| Formula | Symmetry | Case | Functional | Remark | Isotropic ¹³⁹La hyperfine coupling a [MHz] | Axial ¹³⁹La hyperfine coupling b (A∥ = a + 2b) [MHz] |
|---|---|---|---|---|---|---|
| monoclinic ZrO2 | P21/c | La on Zr's site, charge +1, spin 1, about C1 symmetry, nucleus: La with 7 O at 2.32 to 2.42 Å, part of the defect, 2.35 Å from the atom with the most spin | DD-PBE0 on HSE06 geometries | a lower, rearranged state exists; the isotropic part lacks core polarization | 87.0 | -16.2 |
| hexagonal La2O3 | P-3m1 | vacancy of La next to a vacancy of O, charge -2, spin 1/2, on the O site with 4 La at a mean 2.39 Å, about Cs symmetry, nucleus: La with 6 O at 2.35 to 2.66 Å, 4.02 Å from the atom with the most spin, mean of 2 alike | DD-PBE0 on HSE06 geometries | the isotropic part lacks core polarization | 265 | 25.6 |